LiBiO3 (Pnna) by r²SCAN -> density 7.18 g/cm³, energy above competing phases 12 meV/atom, cohesive energy 3.81 eV/atom
Nb$_2$Hf$_3$Sb$_3$ (C2/m, no. 12) by r²SCAN -> density 11.02 g/cm³, energy above competing phases 110 meV/atom, cohesive energy 5.36 eV/atom, states at Fermi level 0.52 per eV per atom
Ir$_8$Na$_9$O$_{24}$ (R-3, no. 148) by r²SCAN -> density 6.95 g/cm³, energy above competing phases 28 meV/atom, cohesive energy 4.49 eV/atom, states at Fermi level 0.28 per eV per atom
Al$_2$Ni$_3$Si$_3$ (Pmmn, no. 59) by r²SCAN -> density 5.06 g/cm³, energy above competing phases 7 meV/atom, cohesive energy 4.92 eV/atom, states at Fermi level 0.21 per eV per atom
Sc$_4$Mg$_3$N$_6$ (R-3m, no. 166) by r²SCAN -> density 3.68 g/cm³, energy above competing phases 199 meV/atom, cohesive energy 5.34 eV/atom
IrP$_2$O$_6$ (C2/c, no. 15) by r2SCAN+rVV10 -> density 5.17 g/cm³, energy above competing phases 101 meV/atom, cohesive energy 5.32 eV/atom
SrNb3F9 (P-1) by r²SCAN -> density 4.68 g/cm³, energy above competing phases 27 meV/atom, cohesive energy 5.46 eV/atom
Sc2Zr5N8 (R-3m) by r²SCAN -> density 5.99 g/cm³, energy above competing phases 107 meV/atom, cohesive energy 6.84 eV/atom, states at Fermi level 0.12 per eV per atom
orthorhombic bismuth selenide by r²SCAN -> density 7.31 g/cm³, energy above competing phases 14 meV/atom, cohesive energy 2.85 eV/atom; vs experimental value: Bi2Se3 (R-3m): cohesive energy 2.62 eV per atom (heats of formation); Bi2Se3 (tetradymite, R-3m): density 7.51 g/cm³
MgAl2SiC3 (Pbca) by r²SCAN -> density 3.08 g/cm³, cohesive energy 5.40 eV/atom
Al$_6$Au$_2$Co$_5$ (R-3m, no. 166) by r²SCAN -> density 8.48 g/cm³, energy above competing phases 66 meV/atom, cohesive energy 4.42 eV/atom, states at Fermi level 0.26 per eV per atom
CrAsO4 (Pnma) by r²SCAN -> density 4.72 g/cm³, energy above competing phases 19 meV/atom, cohesive energy 4.73 eV/atom
WTa$_2$C$_3$ (P-3m1, no. 164) by r²SCAN -> density 14.84 g/cm³, energy above competing phases 158 meV/atom, cohesive energy 8.15 eV/atom, states at Fermi level 0.36 per eV per atom
AlNaB$_4$ (P6/mmm, no. 191) by r²SCAN -> density 2.64 g/cm³, energy above competing phases 104 meV/atom, cohesive energy 4.93 eV/atom, states at Fermi level 0.23 per eV per atom
CrMoN2 (P63/mmc) by r²SCAN -> density 7.65 g/cm³, energy above competing phases 93 meV/atom, cohesive energy 5.28 eV/atom, states at Fermi level 0.28 per eV per atom
Au$_4$Ti$_3$C$_2$ (P-3m1, no. 164) by r²SCAN -> density 12.23 g/cm³, energy above competing phases 0 meV/atom, cohesive energy 5.38 eV/atom, states at Fermi level 0.32 per eV per atom
LiNiVO4 (P2/c) by r2SCAN+U -> density 4.36 g/cm³, energy above competing phases -8 meV/atom; vs experimental value: LiNiVO4 (spinel, Fd-3m): density 4.328 g/cm³ (X-ray density)
Nb$_{18}$BiSb$_{10}$Te$_{31}$ (P3m1, no. 156) by r2SCAN+rVV10 -> density 8.12 g/cm³, energy above competing phases 12 meV/atom, cohesive energy 4.32 eV/atom, states at Fermi level 0.12 per eV per atom
Al$_4$Ni$_{14}$Co$_{26}$PrLiB$_{12}$ (R3m, no. 160) by r²SCAN -> density 7.88 g/cm³, energy above competing phases 43 meV/atom, states at Fermi level 0.62 per eV per atom
AlPmO$_3$ (R-3c, no. 167) by r²SCAN -> density 6.96 g/cm³, energy above competing phases -78 meV/atom
GaPdBa$_2$SiP (Pmm2, no. 25) by r2SCAN+rVV10 -> density 5.60 g/cm³, energy above competing phases 56 meV/atom, cohesive energy 4.24 eV/atom, states at Fermi level 0.29 per eV per atom
Ti$_{14}$Sr$_{17}$O$_{45}$ (Amm2, no. 38) by r2SCAN+U -> density 4.85 g/cm³, energy above competing phases 39 meV/atom
Zr$_3$ScC$_4$ (Pm-3m, no. 221) by r²SCAN -> density 5.87 g/cm³, energy above competing phases 55 meV/atom, cohesive energy 7.29 eV/atom, states at Fermi level 0.28 per eV per atom
LiLu2AgO4 (P-3m1) by r2SCAN+rVV10 -> density 8.18 g/cm³, energy above competing phases 58 meV/atom, cohesive energy 5.95 eV/atom
Rh$_2$Cr (P6$_3$/mmc, no. 194) by r²SCAN -> density 10.58 g/cm³, energy above competing phases 53 meV/atom, cohesive energy 4.89 eV/atom, states at Fermi level 0.79 per eV per atom
Ta$_5$Ti$_{16}$LiC$_{14}$O$_9$ (Cm, no. 8) by r²SCAN -> density 6.81 g/cm³, energy above competing phases 65 meV/atom, cohesive energy 7.17 eV/atom, states at Fermi level 0.25 per eV per atom
Ba4Zr3TiO12 (P4/mmm) by HSE -> density 6.20 g/cm³, energy above competing phases 13 meV/atom
Ru$_8$Sr$_3$Sb$_8$ (P4/mmm, no. 123) by r²SCAN -> density 7.54 g/cm³, cohesive energy 4.36 eV/atom, states at Fermi level 0.415 per eV per atom
Sc$_6$AsS$_3$ (P2$_1$/m, no. 11) by r²SCAN -> density 3.72 g/cm³, energy above competing phases 35 meV/atom, cohesive energy 5.16 eV/atom, states at Fermi level 0.57 per eV per atom
Ga$_{12}$La$_5$SrBa$_2$ (Pmm2, no. 25) by r2SCAN+rVV10 -> density 5.82 g/cm³, energy above competing phases 37 meV/atom, cohesive energy 3.88 eV/atom, states at Fermi level 0.48 per eV per atom
Hf$_5$Si$_4$ (P4$_1$2$_1$2, no. 92) by r²SCAN -> density 10.50 g/cm³, energy above competing phases 6 meV/atom, cohesive energy 6.45 eV/atom, states at Fermi level 0.51 per eV per atom
Ga$_2$Tl$_2$Ti$_7$B$_8$ (Pmn2$_1$, no. 31) by r²SCAN -> density 6.86 g/cm³, energy above competing phases 74 meV/atom, cohesive energy 5.62 eV/atom, states at Fermi level 0.30 per eV per atom